{"compound": "γ-titanium monohydride", "space_group": "P4_2/mmc", "method": "r2SCAN", "electron-phonon resistivity at room temperature along the direction of highest conductivity [micro-ohm cm]": 16.59, "maximum-to-minimum directional resistivity ratio": 3.26, "r2SCAN electron-phonon resistivity at 77 K in the Ziman approximation [micro-ohm cm]": 3.57, "temperature coefficient of resistivity (TCR) due to electron-phonon scattering at room temperature, calculated with r2SCAN [% per K]": 0.381, "Drude relaxation time at room temperature (r2SCAN) [fs]": 14.8, "Drude plasma frequency calculated with r2SCAN [eV]": 3.27}
{"compound": "La2YbTh2", "space_group": "R-3m", "method": "PBEsol", "electron-phonon resistivity at room temperature along the direction of highest conductivity [micro-ohm cm]": 48.13, "maximum-to-minimum directional resistivity ratio": 1.12, "Ziman resistivity ρe-ph at T = 77 K [micro-ohm cm]": 11.29, "phonon-limited (1/ρ)(dρ/dT) at room temperature [% per K]": 0.34, "Drude transport lifetime τtr at room temperature [fs]": 7.6, "Drude plasma frequency ωp from PBEsol [eV]": 3.60}
{"compound": "Ba3Al2Si2", "space_group": "Immm", "method": "PBEsol", "electron-phonon resistivity at room temperature along the direction of highest conductivity [micro-ohm cm]": 48.58, "maximum-to-minimum directional resistivity ratio": 28.91, "Ziman resistivity ρe-ph at T = 77 K [micro-ohm cm]": 20.20, "phonon-limited (1/ρ)(dρ/dT) at room temperature [% per K]": 0.36, "Drude transport lifetime τtr at room temperature [fs]": 9.3, "Drude plasma frequency ωp from PBEsol [eV]": 2.17}
{"compound": "Sc4H7", "space_group": "P-43m", "method": "PBEsol", "electron-phonon resistivity at room temperature along the direction of highest conductivity [micro-ohm cm]": 18.74, "maximum-to-minimum directional resistivity ratio": 1.00, "Ziman resistivity ρe-ph at T = 77 K [micro-ohm cm]": 1.71, "phonon-limited (1/ρ)(dρ/dT) at room temperature [% per K]": 0.42, "Drude transport lifetime τtr at room temperature [fs]": 26.0, "Drude plasma frequency ωp from PBEsol [eV]": 3.17}